Calculated properties

r²SCAN with HSE06's shift gives amorphous Si63Sr21Y9Al7 oxynitride with 17% N (remark: a learned potential made the glass) a calculated band gap energy by the Tauc method of 5.64 eV and a n(633 nm) of 1.694.
r²SCAN+rVV10 predicts that TiO2–WO3–Bi2O3 glass (65.2 mol% TiO2, 24.3 mol% WO3, 10.5 mol% Bi2O3) (remark: a learned potential made the glass) has a mass density ρm of 5.712 g cm⁻³, a Young's modulus of 83.0 GPa, an average cation CN of 5.59, an avg. bond length of 2.004 Å and a ΔEf of -2.72 eV/atom.
r²SCAN with HSE06's shift gives Ge23Te35Se42 glass (at.%) (remark: a learned potential made the glass; this method failed a lab check: Tauc gap, between like materials) a calculated band gap energy by the Tauc method of 1.05 eV.
r²SCAN with HSE06's shift gives In2O3-SnO2-Ga2O3 glass (molar ratio 46.5:42.5:11) (remark: a learned potential made the glass) a n(633 nm) of 2.095.
r²SCAN with HSE06's shift gives Ge34As14Se23S29 glass (at.%) (remark: a learned potential made the glass; this method failed a lab check: Tauc gap, between like materials) a calculated band gap energy by the Tauc method of 1.34 eV.
DFT-r2SCAN gives In2O3–MgO–SnO2–ZnO glass (38.9 mol% In2O3, 29.2 mol% MgO, 22.2 mol% SnO2, 9.7 mol% ZnO) (remark: a learned potential made the glass) a static dielectric constant of 14.3.
DFT-r2SCAN predicts that Ga2O3-In2O3-SnO2 glass (molar ratio 30.7:26.8:42.5) (remark: a learned potential made the glass) has a static dielectric constant of 15.2.
r²SCAN+rVV10 gives C79H21 glass (2.171 g/cm3) (remark: a learned potential made the glass) a Young's modulus of 248 GPa, an average coordination number of 3.27, an avg. bond length of 1.472 Å, a ΔEf of 0.377 eV/atom and a calculated pressure of 2.2 GPa.
DFT-r2SCAN predicts that glassy Co84Ta16 (at.%) (remark: a learned potential made the glass) has a mass density ρm of 10.89 g cm⁻³, an average coordination number of 12.5, an avg. bond length of 2.575 Å and a ΔEf of 0.0650 eV/atom.
r²SCAN+rVV10 gives Si0.83B0.17O0.23N1.12 glass (remark: a learned potential made the glass) a mass density ρm of 2.879 g cm⁻³, a Young's modulus of 223 GPa, an average cation CN of 3.83, an avg. bond length of 1.692 Å and a ΔEf of -1.32 eV/atom.
DFT-r2SCAN gives SnO2–Ga2O3–ZnO glass (62.9 mol% SnO2, 14.3 mol% Ga2O3, 22.9 mol% ZnO) (remark: a learned potential made the glass) a static dielectric constant of 13.9.
DFT-r2SCAN gives HfO2–BaO–Al2O3 glass (56.4 mol% HfO2, 37.2 mol% BaO, 6.4 mol% Al2O3) (remark: a learned potential made the glass) a static dielectric constant of 14.1.
r²SCAN+rVV10 gives amorphous Zr77Y23 oxide (remark: a learned potential made the glass) a mass density ρm of 5.353 g cm⁻³, a Young's modulus of 130 GPa, an average cation CN of 6.48, an avg. bond length of 2.171 Å and a ΔEf of -3.71 eV/atom.
DFT-r2SCAN gives SiO2–ZrO2–Al2O3 glass (63.7 mol% SiO2, 26.4 mol% ZrO2, 9.9 mol% Al2O3) (remark: a learned potential made the glass) a static dielectric constant of 6.73.
DFT-r2SCAN gives amorphous W67Ni21Al12 (remark: a learned potential made the glass) a mass density ρm of 15.48 g cm⁻³, an average coordination number of 12.6, an avg. bond length of 2.779 Å and a ΔEf of 0.214 eV/atom.
r²SCAN with HSE06's shift gives SnO2–Ga2O3–In2O3–ZnO glass (53.8 mol% SnO2, 18.6 mol% Ga2O3, 9.6 mol% In2O3, 17.9 mol% ZnO) (remark: a learned potential made the glass) a n(633 nm) of 2.031.
DFT-r2SCAN predicts that glassy Mo74Ti21Zr5 (at.%) (remark: a learned potential made the glass) has a mass density ρm of 8.581 g cm⁻³, an average coordination number of 12.9, an avg. bond length of 2.906 Å and a ΔEf of 0.207 eV/atom.
r²SCAN+rVV10 gives In2O3-ZnO glass (molar ratio 52.7:47.3) (remark: a learned potential made the glass) a mass density ρm of 6.632 g cm⁻³, a Young's modulus of 108 GPa, an average cation CN of 5.26, an avg. bond length of 2.122 Å and a ΔEf of -1.71 eV/atom.
r²SCAN+rVV10 gives SnO2-In2O3-Ga2O3 glass (molar ratio 62.1:26.9:11) (remark: a learned potential made the glass) a mass density ρm of 6.488 g cm⁻³, a Young's modulus of 119 GPa, an average cation CN of 5.60, an avg. bond length of 2.082 Å and a ΔEf of -1.81 eV/atom.
r²SCAN+rVV10 gives amorphous Ga17Ge10Te43S30 (remark: a learned potential made the glass) a mass density ρm of 4.573 g cm⁻³, a Young's modulus of 23.4 GPa, an average coordination number of 2.78, an avg. bond length of 2.501 Å and a ΔEf of -0.253 eV/atom.
r²SCAN+rVV10 gives Ge21As21Te28Se30 glass (at.%) (remark: a learned potential made the glass) a mass density ρm of 4.811 g cm⁻³, a Young's modulus of 19.0 GPa, an average coordination number of 2.63, an avg. bond length of 2.509 Å and a ΔEf of -0.0376 eV/atom.
r²SCAN+rVV10 gives amorphous Hf39Y33Al28 oxide (remark: a learned potential made the glass) a mass density ρm of 6.549 g cm⁻³, a Young's modulus of 135 GPa, an average cation CN of 5.87, an avg. bond length of 2.116 Å and a ΔEf of -3.65 eV/atom.
DFT-r2SCAN gives SiO2–B2O3 glass (94.2 mol% SiO2, 5.8 mol% B2O3) (remark: a learned potential made the glass) a static dielectric constant of 3.63.
DFT-r2SCAN predicts that amorphous Si57Ca17B14Mg12 oxide (remark: a learned potential made the glass) has a static dielectric constant of 6.06.